[PBEsol ΔSCF on r2SCAN+rVV10 geometries] bare a-InGaZnO4, surface Zn atom (bonded to 3 O, and to N of the adsorbate; 1.5 Å below the adsorbate-free surface's top heavy atom) beside intact adsorbed Ti(NMe2)4, at a coverage of 0.86/nm² (remark: its lab check passed, but had no case like this; one small patch, and a learned potential made the glass; its calibration, in a metal, may not carry over; at best metastable, as a reacted form is lower): Zn 2p3/2 binding energy (referenced to the vacuum level of the adsorbate-free surface, calibrated to one measured line) = 1026.92 eV
[HSE06 ΔSCF on r2SCAN+rVV10 geometries] fluorinated wurtzite ZnO(10-10), with 11.9 F per nm², surface Zn atom (bonded to 2 O and 2 F, and to Cl of the adsorbate; 2.7 Å below the adsorbate-free surface's top heavy atom) beside reacted MoO2Cl2 (split into ClMoO2 (on F, O and Zn) and Cl (on Zn)), coverage 0.75 per nm² (remark: its lab check passed, but had no case like this; the surface is metastable, as it has a lower form; its calibration, in a metal, may not carry over; other products may be lower): Zn 2p3/2 binding energy (referenced to the vacuum level of the adsorbate-free surface, calibrated to one measured line) = 1028.92 eV
[PBEsol ΔSCF on r2SCAN+rVV10 geometries] Mo(110) (clean surface), Zn atom (in C2H5Zn; bonded to C, and to 3 Mo of the surface) of the adsorbed product of the step ZnEt2 → ZnEt* + Et*, at a coverage of 0.89/nm² (remark: its lab check passed, but had no case like this; its calibration, in a metal, may not carry over; the product may have lower forms): Zn 2p3/2 binding energy (referenced to the Fermi level, calibrated to one measured line) = 1020.99 eV